Calculated properties

Mg3Pt2Zn (Pnma) | r²SCAN | states at Fermi level with spin-orbit coupling 0.31 per eV per atom | cohesive energy with spin-orbit coupling 3.48 eV/atom
AlGa2Pt4Ca (R-3m, rhombohedral) | r²SCAN | states at Fermi level with spin-orbit coupling 0.37 per eV per atom
AuAg2Te3 (Immm, orthorhombic) | r²SCAN | states at Fermi level with spin-orbit coupling 0.47 per eV per atom
ScCu5Au6 (Cmmm) | r²SCAN | states at Fermi level with spin-orbit coupling 0.38 per eV per atom
HfY2P3 (I4/mmm, tetragonal) | r²SCAN | states at Fermi level with spin-orbit coupling 0.24 per eV per atom | cohesive energy with spin-orbit coupling 5.73 eV/atom
Pt2FeMg (P4/mmm, tetragonal) | r²SCAN | states at Fermi level with spin-orbit coupling 0.25 per eV per atom | cohesive energy with spin-orbit coupling 4.72 eV/atom
TaZrC (P3m1, trigonal) | r²SCAN | states at Fermi level with spin-orbit coupling 0.56 per eV per atom | cohesive energy with spin-orbit coupling 7.54 eV/atom
Ca2Au2Sn (Immm) | r²SCAN | states at Fermi level with spin-orbit coupling 0.26 per eV per atom
Mo2WVNb (P2_1/m, monoclinic) | r²SCAN | states at Fermi level with spin-orbit coupling 0.53 per eV per atom
In2AuRh2 (P4/mbm, tetragonal) | r²SCAN | states at Fermi level with spin-orbit coupling 0.39 per eV per atom
InLa3Te2 (Immm, orthorhombic) | r2SCAN+rVV10 | states at Fermi level with spin-orbit coupling 0.30 per eV per atom
AgBa3Sb2O9 (P-3m1, trigonal) | r²SCAN | states at Fermi level with spin-orbit coupling 0.08 per eV per atom
Ni5Th3 (P-62m, hexagonal) | r²SCAN | states at Fermi level with spin-orbit coupling 0.52 per eV per atom
Ba2RhPtIn4 (Amm2) | r²SCAN | states at Fermi level with spin-orbit coupling 0.45 per eV per atom
Au2Cu6Ge (P2/m, monoclinic) | r²SCAN | states at Fermi level with spin-orbit coupling 0.30 per eV per atom
Bi3Pd12Fe (P4/mmm, tetragonal) | r²SCAN | states at Fermi level with spin-orbit coupling 0.47 per eV per atom